DFT results

According to RPA@r²SCAN, TlScF$_6$ (space group R-3) (remark: doubtful: it includes the strain energy of another functional's geometry) has an E$_f$ of -2.99 eV atom⁻¹.
At the GGA-PBEsol level, TaGaO$_2$ (space group R-3m) shows an E$_f$ of -1.76 eV atom⁻¹.
At the MS1 level, Ni$_2$SnSb (space group P-6m2) shows an E$_f$ of -0.34 eV atom⁻¹.
At the rVV10 level, TiAsTe$_4$ (space group P2/m) (remark: doubtful: it includes the strain energy of another functional's geometry) shows an E$_f$ of -0.23 eV atom⁻¹.
At the GGA-PBEsol level, TlIF6 (space group R-3m) shows an E$_f$ of -1.69 eV atom⁻¹.
At the SevenNet-0 (machine-learned potential) level, K$_2$HgSiTe$_4$ (space group P4/nbm) (P-42m-type order, 100% pairs of dissimilar atoms) shows an E$_f$ of -0.56 eV atom⁻¹.
At the optB88-vdW level, SrRuAs (space group P4/nmm) shows an E$_f$ of -0.61 eV atom⁻¹.
According to MS-B86bl, ZrAuAl (space group Pnma) (remark: doubtful: it includes the strain energy of another functional's geometry) has an E$_f$ of -0.75 eV atom⁻¹.
According to MACE-MPA-0 (machine-learned potential), ordered Hf$_{0.5}$Ti$_{1.5}$CN (space group Pmmm) has an E$_f$ of -1.36 eV atom⁻¹.
According to LAK, TiAg$_3$ (space group P4/nmm) (remark: doubtful: it includes the strain energy of another functional's geometry) has an E$_f$ of 0.05 eV atom⁻¹.
At the MACE-MPA-0+D3(BJ) (machine-learned potential) level, ZnAl$_2$SiN$_4$ (space group Pm) shows an E$_f$ of -1.18 eV atom⁻¹.
According to DFT-LDA, Zr$_2$Ti$_3$Cr (space group R-3m) (remark: doubtful: it includes the strain energy of another functional's geometry) has an E$_f$ of 0.13 eV atom⁻¹.
At the r²SCAN level, SrPtSbAs (space group P-1) (remark: doubtful: it includes the strain energy of another functional's geometry) shows an E$_f$ of -0.87 eV atom⁻¹.
At the GGA-PBEsol level, TiRhCoSn (space group R3m) shows an E$_f$ of -0.54 eV atom⁻¹.
According to r²SCAN, BaSrPt2Ga3 (space group Cm) has an E$_f$ of -0.79 eV atom⁻¹.
According to PET-OMat-S (machine-learned potential), Sc$_4$As$_2$SbSe (space group P2/m) has an E$_f$ of -1.33 eV atom⁻¹.